Calculated properties

| formula | case | method | remark | ΔE‡ relative to the separated reactants [eV] |
|---|---|---|---|---|
| amorphous HfO$_2$ slab terminated by 6.7 F per nm² | reaction MoO2Cl2 → MoO2Cl* + Cl*, surface cell area 1.19 nm² | r²SCAN+rVV10 | this method missed its lab check on barriers; one patch of a glass that a learned potential made; the slab has a lower form | -0.19 |